Compound  Symmetry  Case  Theory  Remark  Spin polarisation of the electronic states near the Fermi level [%]
YTi4Cu3O12  Im-3, no. 204  uniaxially strained by +1.6% along [111]  PBEsol  doubtful: the average over energy may be far from the value at the Fermi level itself, and can even change the other way  -65.76